Computed values

- Ge2 Sb5 Sn2 (R-3m, #166): r2SCAN+rVV10 formation enthalpy 0.03 eV per atom
- Cr1 F7 Mo1 (P-1, #2): r2SCAN+U+rVV10 volume per atom 12.4 Å3/atom
- Li1 Pt1 Sn2 (P-3m1, #164), spin-restricted: r²SCAN volume per atom 23.2 Å3/atom
- C1 Mo4 (P21/c, #14): r²SCAN ρ 9.56 g/cm³, E_hull (compound itself excluded from the hull) 47 meV atom⁻¹, energy of cohesion 6.06 eV per atom, density of states at the Fermi level 0.55 per eV per atom
- Fe1 In1 O6 W1 (P312, #149): r2SCAN+U formation enthalpy -1.96 eV per atom
- Mn2Al2C3 (R-3m): GGA-PBEsol ρ 4.55 g/cm³, E_hull (compound itself excluded from the hull) 287 meV atom⁻¹, density of states at the Fermi level 0.48 per eV per atom
- NbCo3P2 (Amm2): GGA-PBEsol magnetization M 0.21 μ_B/atom
- Ag1 Hg2 Pu5 (I4/mcm, #140): r²SCAN magnetization M 3.92 μ_B/atom
- Ga4 Mo1 (Cmmm, #65): r²SCAN (remark: the magnetic order is undecided) largest atom-resolved magnetic moment 0.19 μ_B, spontaneous magnetization 0.00 T, absolute DOS spin polarization at EF 0.00 %, FM stabilisation energy against the most favourable competing order -1.5 meV per magnetic atom
- Na1 Ni1 O2 (Pna21, #33): r2SCAN+U shear modulus 27 GPa, elastic modulus 73 GPa
- LaCo2As3 (Pbcm): r2SCAN+rVV10 largest atom-resolved magnetic moment 1.15 μ_B, spontaneous magnetization 0.00 T, absolute DOS spin polarization at EF 0.00 %, FM stabilisation energy against the most favourable competing order -59 meV per magnetic atom
- Be1 Mg1 Se2 (P-421m, #113): r2SCAN+rVV10 volume per atom 18.8 Å3/atom
- GaCrMoTe4 (P3): r2SCAN+rVV10 volume per atom 27.8 Å3/atom
- MgSc2ZrO6 (R3): r²SCAN formation enthalpy -3.59 eV per atom
- Bi2 Co1 Cu1 O6 (I4/m, #87): r2SCAN+U+rVV10 magnetization M 0.20 μ_B/atom
- Ga1 Mo3 O6 (R-3, #148): r²SCAN ρ 6.21 g/cm³, E_hull (compound itself excluded from the hull) 71 meV atom⁻¹, energy of cohesion 5.56 eV per atom